DFT results

Task: estimate the r2SCAN result for tetragonal LaAu2Si2 in P4/nmm, no. 129 (remark: without LO-TO splitting).
Answer: top zone-centre optical mode 332 cm-1